First-principles data

We ran r²SCAN shifted to the HSE06 gap on VSe [P6_3/mmc, No. 194] and found that its long-wavelength limit of the optical refractive index n_∞ is 2.87, its clamped-ion dielectric permittivity ε(∞) is 8.25, its real part of the complex refractive index at 589 nm is 3.13, its optical birefringence (λ → ∞) is 0.174, its 589 nm birefringence is 0.246 and its Abbe number is 8.1.
We ran r²SCAN shifted to the HSE06 gap on SrInTaO5 [C2/c, No. 15] and found that its long-wavelength limit of the optical refractive index n_∞ is 1.93, its clamped-ion dielectric permittivity ε(∞) is 3.74, its real part of the complex refractive index at 589 nm is 1.98, its optical birefringence (λ → ∞) is 0.022, its 589 nm birefringence is 0.027 and its Abbe number is 31.
We ran r²SCAN+rVV10 shifted to the HSE06 gap on In2NpBr4Cl2 [C2/m, No. 12] and found that its long-wavelength limit of the optical refractive index n_∞ is 2.09, its clamped-ion dielectric permittivity ε(∞) is 4.37, its real part of the complex refractive index at 589 nm is 2.20, its optical birefringence (λ → ∞) is 0.055, its 589 nm birefringence is 0.083 and its direct absorption onset at α = 1 μm⁻¹ is 2.60 eV.
When Sr3MgPtO6 [R-3c, No. 167] is calculated with r²SCAN shifted to the HSE06 gap, the long-wavelength limit of the optical refractive index n_∞ is 2.00, the clamped-ion dielectric permittivity ε(∞) is 4.02, the real part of the complex refractive index at 589 nm is 2.05, the optical birefringence (λ → ∞) is 0.064, the 589 nm birefringence is 0.072 and the Abbe number is 32.
When RbCaInBr6 [P-31c, No. 163] is calculated with r²SCAN+rVV10 shifted to the HSE06 gap, the long-wavelength limit of the optical refractive index n_∞ is 1.76, the clamped-ion dielectric permittivity ε(∞) is 3.10, the real part of the complex refractive index at 589 nm is 1.80, the optical birefringence (λ → ∞) is 0.015, the 589 nm birefringence is 0.019 and the Abbe number is 26.
We ran r²SCAN+U shifted to the HSE06 gap on MnFe3Sn2(PO4)6 [R3, No. 146] and found that its long-wavelength limit of the optical refractive index n_∞ is 1.84, its clamped-ion dielectric permittivity ε(∞) is 3.38, its real part of the complex refractive index at 589 nm is 1.95, its optical birefringence (λ → ∞) is 0.111, its 589 nm birefringence is 0.073 and its direct absorption onset at α = 1 μm⁻¹ is 1.32 eV.
When MnInBr3 [Pnma, No. 62] is calculated with r²SCAN+U+rVV10 shifted to the HSE06 gap, the long-wavelength limit of the optical refractive index n_∞ is 2.22, the clamped-ion dielectric permittivity ε(∞) is 4.92, the real part of the complex refractive index at 589 nm is 2.35, the optical birefringence (λ → ∞) is 0.030, the 589 nm birefringence is 0.072 and the direct absorption onset at α = 1 μm⁻¹ is 2.87 eV.
When HgAsP [P3m1] is calculated with r²SCAN+rVV10 shifted to the HSE06 gap, the long-wavelength limit of the optical refractive index n_∞ is 3.79, the clamped-ion dielectric permittivity ε(∞) is 14.4, the real part of the complex refractive index at 589 nm is 3.72, the optical birefringence (λ → ∞) is 0.480, the 589 nm birefringence is 0.025 and the direct absorption onset at α = 1 μm⁻¹ is 1.24 eV.
We ran r²SCAN shifted to the HSE06 gap on RbKF3 [Imma] and found that its long-wavelength limit of the optical refractive index n_∞ is 1.42, its clamped-ion dielectric permittivity ε(∞) is 2.00, its real part of the complex refractive index at 589 nm is 1.43, its optical birefringence (λ → ∞) is 0.197, its 589 nm birefringence is 0.232 and its Abbe number is 27.
When Cs6VCl8 [Fm-3m, No. 225] is calculated with r²SCAN+U+rVV10 shifted to the HSE06 gap, the long-wavelength limit of the optical refractive index n_∞ is 1.57, the clamped-ion dielectric permittivity ε(∞) is 2.47, the real part of the complex refractive index at 589 nm is 1.59, the Abbe number is 45, the direct absorption onset at α = 1 μm⁻¹ is 5.65 eV and the calculated optical absorption onset relative to E_g is 2.48 eV.
When KCr2SnO8 [P1] is calculated with r²SCAN+U shifted to the HSE06 gap, the long-wavelength limit of the optical refractive index n_∞ is 2.10, the clamped-ion dielectric permittivity ε(∞) is 4.39, the real part of the complex refractive index at 589 nm is 2.25, the optical birefringence (λ → ∞) is 0.171, the 589 nm birefringence is 1.516 and the direct absorption onset at α = 1 μm⁻¹ is 1.87 eV.
When BaAl2O4 [Ama2, No. 40] is calculated with r²SCAN shifted to the HSE06 gap, the long-wavelength limit of the optical refractive index n_∞ is 1.67, the clamped-ion dielectric permittivity ε(∞) is 2.77, the real part of the complex refractive index at 589 nm is 1.68, the optical birefringence (λ → ∞) is 0.010, the 589 nm birefringence is 0.011 and the Abbe number is 57. Experimentally, BaAl2O4 (P63) has a refractive index of 1.683 (at 589 nm).